Q: What does SevenNet-l3i5 (machine-learned potential) give for the V_W⁰ defect (8-fold site) in W2B3 [No. 44] (25-atom cell, B-rich)?
A: The ΔE_f is 1.74 eV.

Task: estimate the DFT (r2SCAN) result for the V_Zn⁰ defect in BaMgAu2Zn2 [No. 12] (24-atom cell, from the pure elements).
Answer: ΔE_f 0.86 eV

Q: What does DFT (r2SCAN) give for the V_Zn⁰ defect in ordered ZnS0.25Se0.75 [No. 215] (32-atom cell, from the pure elements)?
A: The ΔE_f is 3.85 eV.

Task: estimate the DFT-PBEsol result for the Al_Hf⁰ defect in Hf2Cr3Al [No. 166] (24-atom cell, from the pure elements).
Answer: ΔE_f 0.50 eV